We ran r²SCAN+rVV10 on a (110) slab of MgCd2Se2S (space group Cmc21) (MgCdSeS termination above MgCdSeS, from the bulk band edges) and found that its E_vac − E_CBM is 4.36 eV.
When interstitial antimony diffusion in GaP (q = +1) is calculated with r²SCAN, the energy barrier for migration in three dimensions is 1.25 eV.
We ran r²SCAN+rVV10 with HSE06 band edges on a gallium vacancy in luzonite-type In3GaAs4 (space group P-43m) (optimal growth conditions for forming the defect) (remark: further charges may be stable) and found that its defect formation energy of the +3 charge state for EF at the valence band edge is 2.14 eV, its defect formation energy of the +2 charge state for EF at the valence band edge is 2.34 eV, its defect formation energy of the +1 charge state for EF at the valence band edge is 1.98 eV, its defect formation energy of the -1 charge state for EF at the valence band edge is 3.46 eV, its defect formation energy of the -2 charge state for EF at the valence band edge is 3.78 eV and its defect formation energy of the -3 charge state for EF at the valence band edge is 4.10 eV.
We ran r²SCAN+rVV10 on YVSe4 (space group P-1) and found that its energy per unit area required to peel a layer from the bulk is 16.1 meV Å⁻², its layer exfoliation energy (ΔE_exf) is 62 meV/atom, its monolayer E_vac − E_VBM is 6.36 eV and its single-layer electron affinity is 5.15 eV.
We ran r²SCAN on interstitial copper diffusion in Sc2O3 (space group Ia-3) (bixbyite, q = +1) and found that its 3D migration energy barrier Em is 0.15 eV.
When Tl2TeO3 (space group P21/c) is calculated with r²SCAN+rVV10, the energy per unit area required to peel a layer from the bulk is 24.9 meV Å⁻², the layer exfoliation energy (ΔE_exf) is 89 meV/atom and the rigid-layer exfoliation energy is 30.1 meV Å⁻².
We ran r²SCAN on a (11-1) slab of kyawthuite (BiSbO4) (space group C2/c) (O termination above Bi and O, from the bulk band edges) and found that its E_vac − E_VBM is 6.54 eV.
We ran r²SCAN+rVV10 with HSE06 band edges on F on Se's site in Cd2ZnSe3 (space group Imm2) (site 2b at 0 0.5 0.72, in the growth that favours it most) (remark: further charges may be stable) and found that its defect formation energy of the +1 charge state for EF at the valence band edge is 0.01 eV and its defect formation energy of the -1 charge state for EF at the valence band edge is 3.32 eV.
When substitutional nitrogen on the oxygen site in LiNb3O8 (space group Cmcm) (Wyckoff position 4c at (0, 0.79, 0.25)) is calculated with r²SCAN with HSE06 band edges, the emission FWHM at 300 K for electron capture in charge state 0 is 0.63 eV.
When an oxygen vacancy in SrAl2Sb2O7 (space group R32) (Wyckoff site 18f, x = -0.0, y = 0.61, z = 0.07, optimal growth conditions for forming this defect) is calculated with r²SCAN with HSE06 band edges (remark: further charges may be stable), the defect formation energy of the +2 charge state for EF at the valence band edge is -0.78 eV, the defect formation energy of the +1 charge state for EF at the valence band edge is 0.78 eV and the defect formation energy of the 0 charge state for EF at the valence band edge is 2.54 eV.
We ran r²SCAN+rVV10 with HSE06 band edges on a zinc-on-selenium antisite in MgZnSe2 (space group P3m1) (Wyckoff site 1a, x = 0, y = 0, z = 0.62) (remark: further charges may be stable) and found that its PL FWHM (300 K, hole capture, initial charge +1) is 0.43 eV.
When a (20-1) slab of Hf2Zr2C3 (space group C2/m) (Zr termination above C) is calculated with r²SCAN, the tensile surface stress τ averaged over in-plane directions is -0.2 N/m.